DFT results

Sr2RhHfO6 (Fm-3m)
functional: r2SCAN
absolute value of the spin moment μS at the Rh site (SOC included): 0.49 Bohr magnetons
total spin magnetization with SOC: 0.97 μB per formula unit

Zr2NbGa (P4/mmm)
functional: r2SCAN
EFG tensor eigenvalue Vzz for Zr: 2.85 ×10²¹ V/m²
EFG asymmetry (Zr): 0.29
unsigned quadrupole coupling constant (QCC) of Zr: 12.1 MHz
highest ν_NQR(Zr): 3.58 MHz
EFG tensor eigenvalue Vzz for Nb: -2.71 ×10²¹ V/m²
EFG asymmetry (Nb): 0.08

SrY2Mg (P4mm)
functional: r2SCAN
atomic volume: 35.1 Å³ per atom

MgIn4Sn (P-6m2)
functional: r2SCAN
DOS(EF): 0.44 per eV per atom